Calculated properties

At the r2SCAN level, an O atom (neighbours Ga at 1.80 Å (which has 4 O), In at 2.12 Å (6 O), In at 2.16 Å (5 O); 5.28 Å from the defect) at an O vacancy holding one H (charge 0; as H on metal; the missing O was bonded to 2 In and 2 Ga; nearest metals Ga at 2.0 Å, In at 2.3 Å, Ga at 2.4 Å, In at 2.4 Å and Ga at 3.4 Å) in amorphous indium-gallium oxide (3:1 In:Ga) (remark: a learned potential made the glass; it may ionize in a larger cell; this form is never the stable one in HSE06) shows a s-projected atomic spin population (PAW sphere) of 0.006 electrons and a spin-up minus spin-down p occupancy of the atom's PAW sphere of 0.051 electrons.
According to transition-state theory on ωB97M-V//r2SCAN+rVV10, the reaction N-H* + Hf(NEtMe)4 → N-Hf(NEtMe)3* + HNEtMe (first ligand exchange) on silicon (100)-(2×1) surface passivated with one NH$_2$ and one H per dimer, NH$_2$ groups in a line on one side of the dimer row (1.18 nm² cell) (remark: r2SCAN+rVV10 missed its lab check on barriers; crowded by its periodic images) has a log10[k(100 °C)/s⁻¹], starting from the adsorbed state of 7.5, a log10[k(200 °C)/s⁻¹], starting from the adsorbed state of 8.5, a log10[k(300 °C)/s⁻¹], starting from the adsorbed state of 9.3 and a log10[k(400 °C)/s⁻¹], starting from the adsorbed state of 9.8.
At the harmonic transition-state theory on r2SCAN+rVV10//rev-vdW-DF2 level, the reaction H2* → 2 H* on Rh(111) precovered with 9.9 CO per nm² (1.01 nm² cell) (remark: the same calculation in rev-vdW-DF2 missed its lab check on clean surfaces' barriers; the slab's lower magnetic state isn't used) shows a log10 of the forward rate constant in s⁻¹ at 200 °C of 13.0, a log10 of the forward rate constant in s⁻¹ at 300 °C of 13.0, a log10 of the forward rate constant in s⁻¹ at 400 °C of 13.0, a log10 of the reverse rate constant in s⁻¹ at 300 °C, per site at unit coverages of 8.3 and a decadic logarithm of the reactive sticking coefficient at 300 °C in the absence of blocking by the layer of -0.1.
According to r2SCAN on HSE06 geometries, a Si vacancy in hafnon (hafnium silicate) (charge +1, spin 3/2, about Cs symmetry, nucleus: O with 1 O at 1.31 Å and 2 Hf at 2.15 to 2.79 Å, 5.59 Å from the atom with the most spin) (remark: this charge is never the stable one; a lower, rearranged state exists; the state is in doubt; the ground state is unsure) has a ¹⁷O quadrupolar coupling constant C$_Q$ of -13.9 MHz and a spin density integrated over the atom's Voronoi cell of 0.462 electrons.